| crystal | space group | functional | formation energy per atom [eV/atom] |
|---|---|---|---|
| hexagonal MgNi3Be2 | P6/mmm | DFT (r2SCAN) | -0.2 |